Calculated properties

r2SCAN on r2SCAN+rVV10 geometries run on fluorinated wurtzite ZnO(10-10) with 11.9 F per nm², surface F atom (bonded to 3 Zn; 3.0 Å below the adsorbate-free surface's top heavy atom; one of 2 alike) beside reacted BCl3 (split into BCl2 (on O) and Cl (on Zn)), surface coverage 0.75 nm⁻² (remark: the surface is metastable, as it has a lower form; other products may be lower) finished: ground-state Bader charge of F = -0.79 e, Bader charge of F with the core hole (hole charge included) = -0.08 e, highest minus lowest initial-state F 1s core-level shift (CLS) among like atoms = 0.25 eV
r2SCAN on r2SCAN+rVV10 geometries run on clean Si0.5Ge0.5(100)-p(2×2) with buckled dimers, F atom (bonded to Si of the surface) of reacted WF6 (split into F5W (on Ge and Si) and F (on Si)), surface coverage 0.82 nm⁻² (remark: one random arrangement of the alloy; other products may be lower) finished: ground-state Bader charge of F = -0.85 e
r2SCAN on r2SCAN+rVV10 geometries run on hydroxylated β-Ga2O3(010) surface with 5.8 terminal and 5.8 bridging OH groups per nm², F atom (in C2F3O2; bonded to C; one of 3 alike) of the adsorbed product of the step OH* + CF3COOH → O2CCF3* + H2O, surface coverage 0.73 nm⁻² (remark: the product may have lower forms) finished: ground-state Bader charge of F = -0.65 e, Bader charge of F with the core hole (hole charge included) = 0.09 e, increase in the adsorbate's Bader electron population with the core hole (an overestimate of the charge transfer) = 0.09
r2SCAN on r2SCAN+rVV10 geometries run on bare anatase TiO2(101), F atom (bonded to B; one of 2 alike) of intact adsorbed BF3, coverage 0.86 per nm² finished: ground-state Bader charge of F = -0.83 e, Bader charge of F with the core hole (hole charge included) = 0.01 e, increase in the adsorbate's Bader electron population with the core hole (an overestimate of the charge transfer) = 0.13